Simulation summary

| Compound | Space group | System | Theory | Phonon MFP Λ at κ_cum/κL = 10% [nm] | Phonon MFP Λ at κ_cum/κL = 50% [nm] | Phonon MFP Λ at κ_cum/κL = 90% [nm] |
|---|---|---|---|---|---|---|
| zinc-blende AlAs | F-43m | 300 K, relaxation-time approximation | HSE06 (partly with r2SCAN force constants) + Boltzmann transport (3- and 4-phonon and isotope scattering) | 77 | 370 | 1900 |
| cubic boron nitride | - | 300 K, relaxation-time approximation | PBEsol (partly with r2SCAN force constants) + Boltzmann transport (3- and 4-phonon and isotope scattering) | 77 | 310 | 4900 |
| diamond cubic elemental silicon | Fd-3m | 300 K, relaxation-time approximation | HSE06 (partly with r2SCAN force constants) + Boltzmann transport (3- and 4-phonon and isotope scattering) | 49 | 520 | 15000 |
| 4H-carborundum | P6_3mc | 4H polytype, 300 K, relaxation-time approximation | PBEsol (partly with r2SCAN force constants) + Boltzmann transport (3- and 4-phonon and isotope scattering) | 76 | 940 | 8200 |
| 3C-gallium monophosphide | - | 300 K, relaxation-time approximation | PBEsol (partly with r2SCAN force constants) + Boltzmann transport (3- and 4-phonon and isotope scattering) | 58 | 720 | 3400 |